Simulation summary

ωB97M-V/SMD//B3LYP-D4 gives the first intermediate in the aqueous cleavage of the Ge-O bond of GeH3-OH by HF (3 further explicit waters, etchant at 1 mol/L, associative path; at this point: adduct) a Ge-O WBO (bond to leaving group) of 0.53, an intrinsic atomic orbital (IAO) charge on the Ge center of 0.82 e, a leaving-oxygen IAO charge of -0.90 e and a Ge–F Wiberg index for the newly created bond of 0.26. ωB97M-V/SMD//B3LYP-D4 gives the second intermediate in the aqueous cleavage of the Ge-O bond of GeCl(OH)2-OGeH3 (a cluster model of GeO2) by HF with H3O⁺ (3 further explicit waters, etchant at 1 mol/L, its parts already together, associative path; at this point: adduct) a Ge-O WBO (bond to leaving group) of 0.45, an intrinsic atomic orbital (IAO) charge on the Ge center of 1.63 e, a leaving-oxygen IAO charge of -0.77 e and a Ge–F Wiberg index for the newly created bond of 0.52. ωB97M-V/SMD//B3LYP-D4 predicts that the third intermediate in the aqueous cleavage of the Ge-O bond of GeCl3-OGeH3 (a cluster model of GeO2) by OH⁻ (3 further explicit waters, etchant at 1 mol/L, associative path; at this point: adduct) has a Ge-O WBO (bond to leaving group) of 0.39, an intrinsic atomic orbital (IAO) charge on the Ge center of 1.33 e and a leaving-oxygen IAO charge of -0.78 e.